DFT results

Task: estimate the ωB97M-V/SMD//B3LYP-D4 result for the fourth first-order saddle point for rupture of the Si-O bond of the SiF3-OSi(OH)3 cluster (a model of SiO2) by H3PO4 in aqueous solution (4 further explicit waters, etchant at 1 mol/L, associative path; at this point: H transfer).
Answer: Wiberg bond index of the Si–O bond to the leaving group 0.34, IAO-derived charge of the silicon center 1.96 e and leaving-oxygen IAO charge -0.84 e

Q: What does ωB97M-V/SMD//B3LYP-D4 give for TS1 for Si–O bond cleavage in Si(OH)3-OSiH3 (SiO2 cluster model) by aqueous OH⁻ (6 further explicit waters, etchant at 1 mol/L, associative path; at this point: Si-O forms and H transfer)?
A: The Wiberg bond index of the Si–O bond to the leaving group is 0.65, the IAO-derived charge of the silicon center is 1.89 e, the leaving-oxygen IAO charge is -1.03 e and the Wiberg bond index of the forming Si–O bond is 0.23.

Task: estimate the ωB97M-V/SMD//B3LYP-D4 result for the third transition state in the aqueous cleavage of the Si-O bond of Si(OH)3-OSi(OH)3 (a cluster model of SiO2) by water (6 further explicit waters, in pure water, associative path; at this point: H transfer).
Answer: Wiberg bond index of the Si–O bond to the leaving group 0.40, IAO-derived charge of the silicon center 1.88 e and leaving-oxygen IAO charge -0.91 e

Task: estimate the ωB97M-V/SMD//B3LYP-D4 result for the first transition state in the aqueous cleavage of the Si-O bond of SiF3-OZr(OH)3 (a cluster model of a silicate of Zr) by HF with H3O⁺ (3 further explicit waters, etchant at 1 mol/L, its parts already together, associative path; at this point: Si-F forms and H transfer).
Answer: Wiberg bond index of the Si–O bond to the leaving group 0.83, IAO-derived charge of the silicon center 2.07 e, leaving-oxygen IAO charge -0.93 e and Wiberg bond index of the forming Si–F bond 0.17

Q: What does ωB97M-V/SMD//B3LYP-D4 give for the intermediate in the aqueous cleavage of the Si-O bond of Si(CH2SiH3)(OH)2-OSiH3 (a cluster model of a low-k film or a silane's monolayer) by HF2⁻ (3 further explicit waters, etchant at 1 mol/L, associative path; at this point: adduct)?
A: The Wiberg bond index of the Si–O bond to the leaving group is 0.52, the IAO-derived charge of the silicon center is 1.80 e, the leaving-oxygen IAO charge is -1.02 e and the new-bond Si–F Wiberg index is 0.41.

Q: What does ωB97M-V/SMD//B3LYP-D4 give for the second transition state in the aqueous cleavage of the Si-O bond of SiF3-OAl(OH)2(H2O) (a cluster model of a silicate of Al) by HF with H3O⁺ (3 further explicit waters, etchant at 1 mol/L, its parts already together, associative path; at this point: 2 H transfers)?
A: The Wiberg bond index of the Si–O bond to the leaving group is 0.69, the IAO-derived charge of the silicon center is 2.04 e and the leaving-oxygen IAO charge is -0.97 e.

Q: What does ωB97M-V/SMD//B3LYP-D4 give for the intermediate in the aqueous cleavage of the Si-O bond of Si(OH)-O at a corner of the cage Si4O6, whose other corners bear H (a cluster model of SiO2) by water (helped by H3PO4) (3 further explicit waters, etchant at 1 mol/L, associative path; at this point: adduct)?
A: The Wiberg bond index of the Si–O bond to the leaving group is 0.61, the IAO-derived charge of the silicon center is 1.87 e and the leaving-oxygen IAO charge is -1.00 e.

Q: What does ωB97M-V/SMD//B3LYP-D4 give for INT3 of HF2⁻ attack on the Si-O bond of the SiF3-OSi(OH)3 cluster model of SiO2 in aqueous solution (6 further explicit waters, etchant at 1 mol/L, associative path; at this point: adduct)?
A: The Wiberg bond index of the Si–O bond to the leaving group is 0.38, the IAO-derived charge of the silicon center is 2.00 e and the leaving-oxygen IAO charge is -0.85 e.

Q: What does ωB97M-V/SMD//B3LYP-D4 give for the third transition state in the aqueous cleavage of the Si-O bond of Si(OSiH3)F2-OSiH3 (a cluster model of SiO2) by HF2⁻ (1 further explicit water, etchant at 1 mol/L, associative path; at this point: Si-O breaks and 2 H transfers)?
A: The Wiberg bond index of the Si–O bond to the leaving group is 0.27, the IAO-derived charge of the silicon center is 1.95 e and the leaving-oxygen IAO charge is -0.84 e.

Task: estimate the ωB97M-V/SMD//B3LYP-D4 result for the second intermediate in the aqueous cleavage of the Si-O bond of Si(OH)F2-OSi(OH)3 (a cluster model of SiO2) by two HF (3 further explicit waters, etchant at 1 mol/L, its parts already together, associative path; at this point: adduct).
Answer: Wiberg bond index of the Si–O bond to the leaving group 0.69, IAO-derived charge of the silicon center 2.05 e and leaving-oxygen IAO charge -1.03 e

Task: estimate the ωB97M-V/SMD//B3LYP-D4 result for the intermediate in the aqueous cleavage of the Si-O bond of Si(OH)3-OH by acetic acid (3 further explicit waters, etchant at 1 mol/L, associative path; at this point: adduct).
Answer: Wiberg bond index of the Si–O bond to the leaving group 0.43, IAO-derived charge of the silicon center 1.88 e and leaving-oxygen IAO charge -0.72 e

Task: estimate the ωB97M-V/SMD//B3LYP-D4 result for the third transition state in the aqueous cleavage of the Si-O bond of SiF3-OSn(OH)3 (a cluster model of a silicate of Sn) by acid hydrolysis with H3O⁺ (3 further explicit waters, etchant at 1 mol/L, associative path; at this point: Si-O breaks).
Answer: Wiberg bond index of the Si–O bond to the leaving group 0.15, IAO-derived charge of the silicon center 2.08 e and leaving-oxygen IAO charge -0.88 e

Q: What does ωB97M-V/SMD//B3LYP-D4 give for the first intermediate in the aqueous cleavage of the Si-O bond of SiF3-OSiH3 (a cluster model of SiO2) by acid hydrolysis with H3O⁺ (1 further explicit water, etchant at 1 mol/L, associative path; at this point: adduct)?
A: The Wiberg bond index of the Si–O bond to the leaving group is 0.68, the IAO-derived charge of the silicon center is 2.06 e and the leaving-oxygen IAO charge is -0.98 e.

Q: What does ωB97M-V/SMD//B3LYP-D4 give for the intermediate in the aqueous cleavage of the Si-O bond of Si-OH at a bridgehead of the cage Si(OSiH2O)3SiH (a cluster model of SiO2) by acid hydrolysis with H3O⁺ (3 further explicit waters, etchant at 1 mol/L, associative path; at this point: adduct)?
A: The Wiberg bond index of the Si–O bond to the leaving group is 0.36, the IAO-derived charge of the silicon center is 1.90 e and the leaving-oxygen IAO charge is -0.69 e.

Task: estimate the ωB97M-V/SMD//B3LYP-D4 result for the aqueous Si–O cleavage intermediate of Si(OH)3-OSi(OH)3 (cluster model for SiO2) with H3PO4 as the attacking reagent (no further explicit waters, etchant at 1 mol/L, associative path; at this point: adduct).
Answer: Wiberg bond index of the Si–O bond to the leaving group 0.28, IAO-derived charge of the silicon center 1.91 e and leaving-oxygen IAO charge -0.83 e

Task: estimate the ωB97M-V/SMD//B3LYP-D4 result for the intermediate in the aqueous cleavage of the Si-O bond of Si(CH2OH)(OH)2-OSiH3 (a cluster model of a low-k film or a silane's monolayer) by F⁻ (3 further explicit waters, etchant at 1 mol/L, associative path; at this point: adduct).
Answer: Wiberg bond index of the Si–O bond to the leaving group 0.53, IAO-derived charge of the silicon center 1.79 e, leaving-oxygen IAO charge -1.03 e and new-bond Si–F Wiberg index 0.43

Task: estimate the ωB97M-V/SMD//B3LYP-D4 result for the first intermediate in the aqueous cleavage of the Si-O bond of Si(OH)F2-OH by H2F3⁻ (3 further explicit waters, etchant at 1 mol/L, associative path; at this point: adduct).
Answer: Wiberg bond index of the Si–O bond to the leaving group 0.68, IAO-derived charge of the silicon center 2.01 e and leaving-oxygen IAO charge -0.88 e

Q: What does ωB97M-V/SMD//B3LYP-D4 give for the first intermediate in the aqueous cleavage of the Si-O bond of Si(CH3)(OH)2-OSi(OH)3 (a cluster model of a low-k organosilicate) by HF2⁻ with NH4⁺ (3 further explicit waters, etchant at 1 mol/L, its parts already together, associative path; at this point: adduct)?
A: The Wiberg bond index of the Si–O bond to the leaving group is 0.69, the IAO-derived charge of the silicon center is 1.82 e, the leaving-oxygen IAO charge is -1.02 e and the new-bond Si–F Wiberg index is 0.48.

Task: estimate the ωB97M-V/SMD//B3LYP-D4 result for the third intermediate in the aqueous cleavage of the Si-O bond of SiF3-OZr(OH)3 (a cluster model of a silicate of Zr) by HF with H3O⁺ (3 further explicit waters, etchant at 1 mol/L, its parts already together, associative path; at this point: adduct).
Answer: Wiberg bond index of the Si–O bond to the leaving group 0.49, IAO-derived charge of the silicon center 1.99 e and leaving-oxygen IAO charge -0.83 e

Task: estimate the ωB97M-V/SMD//B3LYP-D4 result for the second intermediate in the aqueous cleavage of the Si-O bond of Si(OH)F2-OH by two HF (3 further explicit waters, etchant at 1 mol/L, its parts already together, associative path; at this point: adduct).
Answer: Wiberg bond index of the Si–O bond to the leaving group 0.44, IAO-derived charge of the silicon center 2.04 e and leaving-oxygen IAO charge -0.72 e

Q: What does ωB97M-V/SMD//B3LYP-D4 give for the fifth transition state in the aqueous cleavage of the Si-O bond of SiF3-OSi(OH)3 (a cluster model of SiO2) by H3PO4 (4 further explicit waters, etchant at 1 mol/L, associative path; at this point: Si-O breaks) (remark: the vibrations don't confirm a saddle)?
A: The Wiberg bond index of the Si–O bond to the leaving group is 0.07, the IAO-derived charge of the silicon center is 2.01 e and the leaving-oxygen IAO charge is -0.90 e.

Q: What does ωB97M-V/SMD//B3LYP-D4 give for the first TS of the aqueous Si(OH)F2-OSiH3 + H3PO4 reaction (Si-O bond breaking, cluster model of SiO2) (no further explicit waters, etchant at 1 mol/L, associative path; at this point: Si-O forms)?
A: The Wiberg bond index of the Si–O bond to the leaving group is 0.75, the IAO-derived charge of the silicon center is 2.02 e, the leaving-oxygen IAO charge is -1.02 e and the Wiberg bond index of the forming Si–O bond is 0.23.

Q: What does ωB97M-V/SMD//B3LYP-D4 give for the first transition state in the aqueous cleavage of the Si-O bond of Si(GeH3)3-OH (a cluster model of SiGe) by OH⁻ (3 further explicit waters, etchant at 1 mol/L, associative path; at this point: Si-O forms and H transfer)?
A: The Wiberg bond index of the Si–O bond to the leaving group is 0.69, the IAO-derived charge of the silicon center is 0.63 e, the leaving-oxygen IAO charge is -0.92 e and the Wiberg bond index of the forming Si–O bond is 0.07.

Q: What does ωB97M-V/SMD//B3LYP-D4 give for transition state 2 for aqueous-phase rupture of the Si–O bond by F⁻ in a Si(OSiH3)F2-OSiH3 cluster representing SiO2 (6 further explicit waters, etchant at 1 mol/L, associative path; at this point: Si-O forms)?
A: The Wiberg bond index of the Si–O bond to the leaving group is 0.66, the IAO-derived charge of the silicon center is 1.97 e, the leaving-oxygen IAO charge is -1.03 e and the Wiberg bond index of the forming Si–O bond is 0.07.